Computed values

In the lab, CrN (Fm-3m) shows a formation enthalpy of -29.8 kcal/mol (298 K). rocksalt CrN was studied in PBE+D3, where its formation energy from the elements equals -0.55 eV/atom.
monoclinic TaPt$_{3}$ (space group P2$_{1}$/m) was studied in vdW-DF-cx, where its formation energy from the elements equals -0.74 eV/atom.
cubic Ni$_{2}$NbSn (space group Fm$\bar{3}$m) was studied in rev-vdW-DF2, where its formation energy from the elements equals -0.22 eV/atom.
Within DFT (PBEsol), Ruddlesden–Popper Sr$_{3}$Ti$_{2}$O$_{7}$ is found to have a formation energy from the elements of -3.21 eV/atom.
Within vdW-DF2, orthorhombic NaMnF$_{3}$ (space group Pnma) is found to have a formation energy from the elements of -2.84 eV/atom.
cubic Mn$_{5}$Si$_{3}$O$_{12}$ (space group Ia$\bar{3}$d) was studied in r2SCANh, where its formation energy from the elements equals -2.50 eV/atom.
Experiment gives Fe2P (P-62m) a formation enthalpy of -39 kcal/mol (298 K). hexagonal Fe$_{2}$P was studied in BLYP, where its formation energy from the elements equals -0.28 eV/atom.
L12 TmIn$_{3}$ was studied in revTPSS, where its formation energy from the elements equals -0.45 eV/atom.
tetragonal TiAu$_{2}$ (space group I4/mmm) was studied in vdW-DF3-opt2, where its formation energy from the elements equals -0.47 eV/atom.
In experiments on Li2O (Fm-3m), the formation enthalpy is -142.4 kcal/mol (fluorite type, 298 K). antifluorite Li$_{2}$O was studied in MACE-MPA-0 (a learned potential that was trained on PBE), at its own relaxed structure and not DFT's, where its formation energy from the elements equals -1.79 eV/atom.
Within DFT (PBE), tetragonal LuAu$_{2}$ (space group I4/mmm) is found to have a formation energy from the elements of -0.85 eV/atom.
orthorhombic TiOBr (space group Pmmn) was studied in vdW-DF-cx, where its formation energy from the elements equals -2.23 eV/atom.